DFT results

Si3≡C• center with its central C replaced by Sb near the polar-face 4H-SiC/SiO2 interface, 1.0 Å into the 4H-SiC from interface 2, the C face, (000-1), of 4H-SiC against SiO2 by HISS (remark: one site in one model; shallow levels aren't counted; its depth differs with its charge) → lowest-formation-energy charge state with the Fermi level at the valence band edge of 4H-SiC 1 e, defect charge state with the Fermi level at the conduction band edge of 4H-SiC 0.00 e